Simulation summary

[HSE06 on r²SCAN+rVV10 geometries] non-polar orthorhombic (Pbcn) HfO2 with Y on 6.25% of the cation sites and compensating vacancies on 1.56% of the O sites, clamped to the polar phase's (001) plane at -2% biaxial strain, in its own lowest orientation, one quasi-random Hf30Y2O63 cell (remark: not checked against measurements): calculated electronic band gap (counting any defect levels) = 4.99 eV
[GGA-PBEsol] antipolar orthorhombic (Pbca) HfO2 with Se on 1.56% of the anion sites, no applied stress or strain, modeled with a Hf32O63Se cell (remark: not checked against measurements): calculated electronic band gap (counting any defect levels) = 3.03 eV
[HSE06 on r²SCAN+rVV10 geometries] perovskite BaZrO3 with 1 Zn for Zr and 2 Nb for Zr in 8 formula units, lowest arrangement found, stress-free, space group P4/m (remark: not checked against measurements; its symmetry isn't settled): calculated electronic band gap = 3.69 eV
[DFT-LDA] superlattice of alternating rutile TiO2 and ZrO2 layers in the (100) orientation, 7 + 1 cation planes per period, cell relaxed to zero stress, P2/m (remark: not checked against measurements; the rutile cell can't hold a distortion that may lower it): calculated electronic band gap = 1.90 eV
[HSE06 on r²SCAN+rVV10 geometries] polar orthorhombic (Pca21) Hf0.5Zr0.5O2 with Gd on 6.25% of the cation sites and compensating vacancies on 1.56% of the O sites, (001) film at +2% biaxial strain, one quasi-random Hf15Zr15Gd2O63 cell, uniform polarization reversal with oxygen crossing the cation planes, through Pbcm (remark: 4f levels left out): calculated electronic band gap (at the transition state) = 4.71 eV
[HSE] Y-W co-doped m-HfO2 (P21/c), 12.5 cat% Y and 6.25 cat% W, unstressed, disorder represented by a single Hf26Y4W2O64 quasirandom cell (remark: not checked against measurements): calculated electronic band gap (counting any defect levels) = 3.86 eV
[HSE06 on r²SCAN+rVV10 geometries] polar o-HfO2 with 6.25% of the cations replaced by Ca and 3.12% of the O sites left vacant as compensation, ε_xx = ε_yy = -2% referred to the polar phase's (001) plane, this phase's own lowest-energy orientation, one SQS realization, Hf30Ca2O62 (remark: not checked against measurements): calculated electronic band gap (counting any defect levels) = 5.19 eV
[HSE06 on r²SCAN+rVV10 geometries] 6-layer stack of BN in Ab Ca Bc Ca Ab Bc stacking, anion positions in capital letters, lowest atomic plane first (remark: not checked against measurements): calculated electronic band gap = 5.46 eV
[HSE06 on r²SCAN+rVV10 geometries] polar o-ZrO2 with 3.12% of the cations replaced by Be and 1.56% of the O sites left vacant as compensation, uniform cation-plane-crossing switching path through Pbcm (oxygen crosses), (001) film, ε_biax = +2%, one quasirandom Zr31BeO63 cell: calculated electronic band gap (at the transition state) = 4.35 eV
[HSE06 on r²SCAN+rVV10 geometries] antipolar o-ZrO2 (Pbca) with 6.25% La cation substitution compensated by 1.56% vacancies on the O sublattice, ε_xx = ε_yy = +2% referred to the polar phase's (111) plane, this phase's own lowest-energy orientation, one SQS realization, Zr30La2O63 (remark: not checked against measurements): calculated electronic band gap (counting any defect levels) = 5.27 eV
[HSE] monoclinic (P21/c) Hf0.75Zr0.25O2 with Ge on 3.12% of the cation sites, stress-free, one quasi-random Hf23Zr8GeO64 cell (remark: not checked against measurements): calculated electronic band gap (counting any defect levels) = 5.44 eV
[HSE06 on r²SCAN+rVV10 geometries] phosphorus- and nitrogen-doped TiO2 anatase (1 P in place of titanium and 1 N in place of oxygen in 16 formula units), most stable configuration found, fully relaxed cell, P1 symmetry (remark: not checked against measurements): calculated electronic band gap = 3.41 eV
[HSE06 on r²SCAN+rVV10 geometries] monolayer H-MoTe2 on a polar monolayer of CuBiP2S6, √3×√3 on 1×1 cells, rotated by 30°, the polar layer strained to fit, the polar layer's dipole away from H-MoTe2, which lies on its side without the Cu (remark: not checked against measurements): calculated electronic band gap = 1.41 eV
[HSE06 on r²SCAN+rVV10 geometries] 6-layer WS2 film with stacking AbA BcB CaC BcB AbA BcB, lettered from the bottom, anion positions in capital letters, lowest atomic plane first (remark: not checked against measurements): calculated electronic band gap = 1.64 eV
[HSE] Ge,Ce-codoped polar orthorhombic Hf0.5Zr0.5O2 (Pca2₁) with 6.25% Ge and 6.25% Ce on the cation sites, unstressed, disorder represented by a single Hf14Zr14Ge2Ce2O64 quasirandom cell (remark: not checked against measurements): calculated electronic band gap (counting any defect levels) = 4.13 eV
[optB86b-vdW] a parallel bilayer of MgCl2 on PtSe2 in AbC AbC stacking, sites lettered from the bottom, anions in capitals, strained to a common lattice (remark: not checked against measurements): calculated electronic band gap = 1.30 eV
[DFT-LDA] polar o-Hf0.5Zr0.5O2 with 6.25% of the cations replaced by Ca and 3.12% of the O sites left vacant as compensation, ε_xx = ε_yy = 0% referred to the polar phase's (001) plane, this phase's own lowest-energy orientation, one SQS realization, Hf15Zr15Ca2O62 (remark: not checked against measurements): calculated electronic band gap (counting any defect levels) = 3.52 eV
[r²SCAN+rVV10] antipolar orthorhombic (Pbca) Hf0.5Zr0.5O2, clamped to the polar phase's (101) plane at 0% biaxial strain, in its own lowest orientation, one quasi-random Hf16Zr16O64 cell (remark: not checked against measurements): calculated electronic band gap = 4.51 eV
[r²SCAN+rVV10] antipolar o-HfO2 (Pbca) with 6.25% Er cation substitution compensated by 1.56% vacancies on the O sublattice, ε_xx = ε_yy = +2% referred to the polar phase's (111) plane, this phase's own lowest-energy orientation, one SQS realization, Hf30Er2O63 (remark: not checked against measurements; 4f levels left out): calculated electronic band gap (counting any defect levels) = 4.46 eV
[HSE06 on r²SCAN+rVV10 geometries] polar orthorhombic (Pca21) HfO2 with La on 3.12% of the cation sites and P on 3.12% of the cation sites, stress-free, one quasi-random Hf30LaPO64 cell, uniform polarization reversal with the polar and spacer layers swapping roles (remark: another path to the same state is lower): calculated electronic band gap (at the transition state) = 5.52 eV
[HSE] monoclinic (P21/c) ZrO2 with Sc on 12.5% of the cation sites and W on 6.25% of the cation sites, stress-free, one quasi-random Zr26Sc4W2O64 cell (remark: not checked against measurements): calculated electronic band gap (counting any defect levels) = 3.91 eV
[DFT-LDA] tetragonal (P42/nmc) Hf0.5Zr0.5O2 with Se on 1.56% of the anion sites, stress-free, one quasi-random Hf16Zr16O63Se cell (remark: not checked against measurements; the tetragonal cell is distorted, and is tetragonal only on average): calculated electronic band gap (counting any defect levels) = 3.09 eV
[HSE06 on r²SCAN+rVV10 geometries] antipolar orthorhombic (Pbca) HfO2 with Lu on 6.25% of the cation sites and compensating vacancies on 1.56% of the O sites, clamped to the polar phase's (001) plane at 0% biaxial strain, in its own lowest orientation, one quasi-random Hf30Lu2O63 cell (remark: not checked against measurements): calculated electronic band gap (counting any defect levels) = 5.05 eV
[HSE06 on r²SCAN+rVV10 geometries] wurtzite Zn0.67Mg0.33O with Hf on 4.17% of the cation sites and compensating vacancies on 4.17% of the cation sites, stress-free, one quasi-random Zn28Mg16Hf2O48 cell, lowest unconstrained path found for polarization reversal in 48 formula units: calculated electronic band gap (at the transition state) = 3.54 eV